DFT results

Calculations on the (2 0 1) surface of Zn2Te3O8 (C2/c) with r2SCAN yield a γ_surf of 0.40 J m⁻².
With HSE06 (on a learned potential's structures, which DFT didn't relax again where its forces were small, with any size correction from that potential's own relaxations, and in HSE06's lattice), we obtain for K2NiF4-type TiSr2O4 (remark: here with no correction for the supercell's size) a HSE06 migration barrier of interstitial Cu along the lowest-energy path of 0.507 eV.